First-principles data

According to ωB97M-V//PBE0-D3(BJ), the gas-phase reaction Cr(CO)5(NMe3) → Cr(CO)4(NMe3) + CO (remark: this method missed its lab check) has a Gibbs free energy of reaction at 298 K and 1 bar of 88 kJ mol⁻¹, a Gibbs free energy of reaction at 500 K and 1 bar of 55 kJ mol⁻¹ and a Gibbs free energy of reaction at 700 K and 1 bar of 24 kJ mol⁻¹.

At the ωB97M-V//PBE0-D3(BJ) level, the gas-phase reaction Sc(OEt)3 + H2O → Sc(OH)(OEt)2 + EtOH (remark: not checked against measurements) shows a Gibbs free energy of reaction at 298 K and 1 bar of 1 kJ mol⁻¹, a Gibbs free energy of reaction at 500 K and 1 bar of -4 kJ mol⁻¹ and a Gibbs free energy of reaction at 700 K and 1 bar of -11 kJ mol⁻¹.